Computed values

harmonic transition-state theory on rev-vdW-DF2 predicts that the elementary step CH₃C(O)CC(CH₃)O* + * → CH₃C(O)CC(CH₂)O* + H* on Mo(110) (remark: this method missed its lab check on barriers) has a 200 °C forward rate constant, log10(k/s⁻¹) of 6.6, a 300 °C forward rate constant, log10(k/s⁻¹) of 7.6, a 400 °C forward rate constant, log10(k/s⁻¹) of 8.3 and a log10 k_b (s⁻¹ per site, unit coverages) at 300 °C of 5.5.